Calculated properties

compound & case & method & remark & result \\
\hline
clean NiSi(010) (Pnma setting, b the shortest axis) & Sn atom (in C6H18N3Sn; bonded to 3 N, and to Ni of the surface) of reacted Sn(NMe2)4 (split into C6H18N3Sn (on Ni and Si) and C2H6N (on Si)), at a coverage of 0.44/nm² & r2SCAN+rVV10 & the thin slab distorts; the surface is metastable, as it has a lower form; other products may be lower & shortest Sn-N bond distance 2.07 Å; longest Sn–N bond 2.39 Å; bond length between adsorbate Sn and surface Ni 2.53 Å; vertical distance above the highest heavy atom of the adsorbate-free surface 2.1 Å \\
reaction MoH* → Mo* + H* on Mo/Si-terminated tetragonal MoSi2(110) & - & RPBE//rev-vdW-DF2 & this method puts whole depositions too far uphill & reaction energy with each species adsorbed separately 0.32 eV \\
hydroxylated α-Al$_2$O$_3$(0001) surface with 15.3 bridging OH groups per nm² & Br atom (in AlBr; bonded to Al) of the adsorbed product of the step O-H* + O-AlBr2* → (O)2AlBr* + HBr (earlier: AlBr3 monomer binds at O-H and loses Br as HBr), at a coverage of 0.73/nm² & PBEsol ΔSCF on r2SCAN+rVV10 geometries & its lab check passed, but had no case like this; the product may have lower forms & Br 3d5/2 binding energy (referenced to the vacuum level of the adsorbate-free surface, calibrated to one measured line) 73.27 eV \\
carbon occupying one sulfur site in a single layer of 2H-MoS$_2$ in vacuum with both in-plane lattice constants expanded by 4% & - & DFT-HSE06 & a lower bound, as the guest's own compounds aren't counted; not checked against measurements & neutral-defect formation energy (molybdenum-rich, C from graphite) 2.47 eV; neutral-defect formation energy (sulfur-rich, C from graphite) 3.86 eV \\
amorphous indium gallium zinc oxide with an atomic ratio of In:Ga:Zn = 2:1:1 & O atom (neighbours Ga at 1.83 Å (which has 4 O), Zn at 1.94 Å (4 O), In at 2.11 Å (5 O); 3.02 Å from the defect) at an O vacancy (charge +2; the missing O was bonded to 1 In, 2 Ga and 1 Zn; nearest metals Ga at 2.1 Å, Ga at 2.3 Å, In at 2.7 Å, Ga at 3.0 Å and Zn at 3.0 Å) & DFT-r2SCAN & not checked against measurements; a learned potential made the glass; includes a lasting rearrangement of the glass; without the cell's charged background, about 0.2 eV higher per unit of positive charge; with the core hole its sign may differ & initial-state O 1s core-level binding energy shift relative to the O average in the defect-free film 0.16 eV; initial-state O 1s core-level shift (CLS) from the same atom's binding energy in the pristine structure 0.43 eV \\
bare monoclinic ZrO2(-111) & C atom (in C4H9O; bonded to 3 H and C; one of 3 alike) of reacted tBuOH (split into C4H9O (on Zr) and H (on O)), coverage 0.75 per nm² & HSE06 ΔSCF on r2SCAN+rVV10 geometries & its lab check passed, but had no case like this; other products may be lower & C 1s binding energy (referenced to the vacuum level of the adsorbate-free surface, calibrated to one measured line) 289.64 eV \\
MgZnO2 (Pmc21) with Ge on 12.5% of the Zn sites (2.6×10²¹ cm⁻³) & ordered alloy, periodic array of neutral dopants, at the undoped r2SCAN lattice, site symmetry m, no spin-orbit coupling & TASK on r2SCAN geometries & not checked against measurements; the host is distorted throughout the cell; another form is close in energy, and other methods may prefer it & calculated first moment of the lowest in-gap impurity band above the VBM 0.24 eV; calculated lowest in-gap impurity band, lower edge relative to the valence band maximum 0.11 eV; calculated E$_{top}$ − E$_{VBM}$ of the lowest in-gap impurity band 0.32 eV; filling of the first impurity band in the gap 100 %; Ge contribution to the lowest impurity band within the band gap 8 %; share on Ge's neighbours of the lowest impurity band in the gap 23 % \\
gas-phase dissociation Se(NH2)(NHtBu)⁻ → Se(NHtBu) + NH2⁻ & - & ωB97M-V//ωB97X-D3(BJ) & not checked against measurements; the ion is at best metastable & dissociation energy at 0 K 1.34 eV \\
an O vacancy near the interface of amorphous La2O3 on amorphous HfO2 & 2.3 Å into the amorphous La2O3 from interface 1, at a site bonded to 4 La, Fermi level at the VBM of amorphous La2O3, against O2 molecules & HISS & one site in one model; includes a wider rearrangement of the stack; a lower structure may be missing; not checked against measurements & formation energy (q = +2) -2.47 eV \\
vacant O site near the interface of orthorhombic-phase Hf$_{0.5}$Zr$_{0.5}$O$_2$(100) on amorphous SiO$_2$ & located 1.8 Å inside the orthorhombic Hf$_{0.5}$Zr$_{0.5}$O$_2$ layer from interface 1 & HISS & one site in one model; the same calculation in HSE06 missed its lab check & ε(0/-2) − E$_{VBM}$ (orthorhombic Hf$_{0.5}$Zr$_{0.5}$O$_2$) 5.91 eV \\
amorphous InGaZnO$_4$ quenched at 3 K/ps & H atom (neighbours Zn at 1.56 Å (which has 3 O), Zn at 1.65 Å (3 O); nearest O at 2.25 and 2.71 Å) at an O vacancy holding one H (charge -1; as H on metal; the missing O was bonded to 2 In and 1 Zn; nearest metals In at 1.8 Å, In at 1.9 Å, Zn at 2.2 Å, Ga at 3.3 Å and Zn at 3.5 Å) & HSE06 on r2SCAN geometries & such values missed their lab check, which had only other elements; a learned potential made the glass; it may ionize in a larger cell; metals trap two of the electrons, and in HSE06 such forms are almost never as stable as charge +1 & ²H C_Q 0.073 MHz; η$_Q$ 0.61 \\
α-cristobalite SiO2(101) with 4.9 single silanols per nm², then modified (added HF: 3.7 per nm²) & recoil ejection of HF from the surface, kick along the outward normal to the group HF as a whole, which has no covalent bonds to the surface and whose F lies 0.45 Å below the highest atom, 1.63 nm² cell at 0 K, one trajectory after a recoil of 1.359 eV & r2SCAN molecular dynamics & may be off, as the trajectory didn't conserve energy well & PE gain (t = 130.3 fs) 0.66 eV; PE gain (t = 164.8 fs) 0.70 eV; PE gain (t = 205.3 fs) 0.90 eV; PE gain (t = 328.3 fs) 1.05 eV \\